formula & space group & method & result \\
\hline
monoclinic Pd6MnNiS8 & P2/m & BEEF-vdW & average DOS within approximately ±0.4 eV of the Fermi level 0.295 states/eV per atom; degree of spin polarisation around EF -20.39 %; highest spin magnetic moment among all atomic sites 3.725 Bohr magnetons \\
trigonal Ga2PAs & P-3m1 & HSE06 & average DOS within approximately ±0.4 eV of the Fermi level 0.268 states/eV per atom \\